Calculated properties

## AgTaTe₃ (Cmcm)
r²SCAN results
ratio of the DOS at EF to the average DOS on the emptier side: 0.24
electronic density of states (DOS) averaged over the emptier side: 0.38 per eV per atom

## rock-salt ScSb (Fm3̄m)
r²SCAN results
ratio of the DOS at EF to the average DOS on the emptier side: 0.40
electronic density of states (DOS) averaged over the emptier side: 0.36 per eV per atom

## TaVMoOs (F4̄3m)
r²SCAN results
ratio of the DOS at EF to the average DOS on the emptier side: 0.44
electronic density of states (DOS) averaged over the emptier side: 0.62 per eV per atom